Simulation summary

r²SCAN+U+rVV10 predicts that Rb3W2Cl9 (No. 194) has a mean Bader charge (Rb) of 0.88 e, a mean Bader charge (W) of 1.74 e and a mean Bader charge (Cl) of -0.68 e.